Calculated properties

ωB97M-V/SMD//B3LYP-D4 predicts that the first intermediate in the aqueous cleavage of the Ge-N bond of GeF3-NHGe(OH)3 (a cluster model of the oxidised surface of a nitride of Ge) by H3PO4 (3 further explicit waters, etchant at 1 mol/L, associative path; at this point: adduct) has a WBI of the Ge–N bond to the leaving group of 0.85, an IAO partial charge of the central Ge of 1.83 e, an IAO-derived partial atomic charge on the N being displaced of -1.09 e and a Ge-O Wiberg bond order (new bond) of 0.45.
ωB97M-V/SMD//B3LYP-D4 predicts that the second transition state in the aqueous cleavage of the Ge-N bond of GeF3-NHGe(OH)3 (a cluster model of the oxidised surface of a nitride of Ge) by HCl (3 further explicit waters, etchant at 1 mol/L, its parts already together, associative path; at this point: H transfer) has a WBI of the Ge–N bond to the leaving group of 0.70, an IAO partial charge of the central Ge of 1.67 e and an IAO-derived partial atomic charge on the N being displaced of -1.00 e.